{"compound": "CFeLaN", "space_group": "P4/nmm", "system": "at 20 GPa", "method": "LDA", "average DOS within approximately ±0.2 eV of the Fermi level [states/eV per atom]": 0.378}
{"compound": "PdRhV2", "space_group": "P4/mmm", "method": "r2SCAN", "average DOS within approximately ±0.2 eV of the Fermi level [states/eV per atom]": 0.921, "average electron speed at the Fermi level [10⁵ m/s]": 3.818}
{"compound": "PoTi", "space_group": "P63/mmc", "method": "rev-vdW-DF2", "remark": "doubtful: the average over energy may be far from the value at the Fermi level itself, and can even change the other way", "average DOS within approximately ±0.2 eV of the Fermi level [states/eV per atom]": 1.033}
{"compound": "PSb2Y3", "space_group": "P-3m1", "system": "+1.5% biaxial strain in (0001), no Poisson relaxation", "method": "LDA", "average DOS within approximately ±0.2 eV of the Fermi level [states/eV per atom]": 0.167}
{"compound": "MnFe2PdPt2", "space_group": "P4mm", "method": "r²SCAN-L", "remark": "not the ground state", "average DOS within approximately ±0.2 eV of the Fermi level [states/eV per atom]": 0.630, "spin polarization near the Fermi level [%]": -51.58, "maximum site-projected spin moment [μB]": 3.895}
{"compound": "Mg3Rh4Ti", "space_group": "P4/mmm", "system": "+1.2% uniaxial deformation along [001]", "method": "r²SCAN-L", "average DOS within approximately ±0.2 eV of the Fermi level [states/eV per atom]": 0.392, "longitudinal stress in uniaxial tension (+) or compression (−) [GPa]": 1.401}
{"compound": "AlCa5Pb4", "space_group": "P4/mmm", "system": "at 1 GPa", "method": "BEEF-vdW", "average DOS within approximately ±0.2 eV of the Fermi level [states/eV per atom]": 0.399}
{"compound": "BiNaSn", "space_group": "P63mc", "method": "HSE06", "average DOS within approximately ±0.2 eV of the Fermi level [states/eV per atom]": 0.083}
{"compound": "ordered NiWSi1.5Ge0.5", "space_group": "P4mm", "system": "sheared by +4.5% between the [100] and [001] axes", "method": "GAM", "average DOS within approximately ±0.2 eV of the Fermi level [states/eV per atom]": 0.711, "energy difference ΔE with respect to the unstrained lattice [meV per atom]": 9.042, "shear stress [GPa]": 5.299}
{"compound": "AsTe", "space_group": "Fm-3m", "method": "PBEsol", "average DOS within approximately ±0.2 eV of the Fermi level [states/eV per atom]": 0.501, "average electron speed at the Fermi level [10⁵ m/s]": 15.70}
{"compound": "Ni7Ag", "space_group": "Fm-3m", "method": "PBEsol", "average DOS within approximately ±0.2 eV of the Fermi level [states/eV per atom]": 1.518, "spin polarization near the Fermi level [%]": -77.20, "G_Hill [GPa]": 88.71, "Young's modulus E in the Hill approximation [GPa]": 233.1, "stiffness matrix element C11 [GPa]": 275.6, "stiffness matrix element C12 [GPa]": 174.8}
{"compound": "MoFe2AuN", "space_group": "P4/mmm", "method": "PBEsol", "average DOS within approximately ±0.2 eV of the Fermi level [states/eV per atom]": 0.944, "spin polarization near the Fermi level [%]": -42.10, "maximum site-projected spin moment [μB]": 2.383, "orbital magnetic moment μL of the most magnetic species [μB]": 0.075}